Computed values

At the r²SCAN+rVV10 level, Ir incorporated on the Pt sublattice in PtPd₆Au (space group P4/mmm) (1 out of 4) shows a density of electronic states g(E) within roughly 0.4 eV on either side of the Fermi level of 1.435 states/eV per atom.
At the optB88-vdW level, Rh incorporated on the Pt sublattice (site 1 of 2) in TiPt₃Te₈ (space group P3̄m1) (1 out of 12) (remark: doubtful: it includes the strain energy of another functional's geometry) shows an energy of substitution of -0.09 eV.
At the MACE-MPA-0 (machine-learned potential) level, TiSiC2 (space group P-4m2) shows a formation energy per atom of 0.00 eV atom⁻¹.
According to PBEsol, a (100)-cut slab of LaIr₂Al₂ (ca. 8 Å thick, in the ordered crystal's own setting, outermost Al sites occupied by Cd) has a density of electronic states g(E) within roughly 0.2 eV on either side of the Fermi level of 0.542 states/eV per atom.
At the PBEsol+SOC level, the Co₃AuSn₂(101̄0) surface (space group P3̄m1) (7.5 Å thick layer) shows a work function φ of 4.55 eV.
According to PBEsol, FeCo₄ (space group I4/m) has a lattice parameter along the a axis of 6.239 Å, a cell length c of 2.758 Å, a crystal density of 9.021 g/cc, an average nearest-neighbor distance of 2.380 Å and a shortest nearest-neighbor distance of 2.380 Å.
According to r²SCAN+D3(BJ)+SOC, a neutral Cd-on-Hg antisite defect in CdHgS₂ (space group I4̄2d) (32-atom host supercell, chemical potentials taken from the elemental phases) (remark: doubtful: it includes the strain energy of another functional's geometry) has an E_form of -1.11 eV.
According to r2SCAN, TaNb₂Mo₅ (space group I4/mmm) has a density of electronic states g(E) within roughly 0.4 eV on either side of the Fermi level of 0.550 states/eV per atom.